DFT results

compound	space group	method	Fermi-level density of states [per eV per atom]
Zn$_2$RhO$_4$	P4$_1$22	DFT-r2SCAN	0.16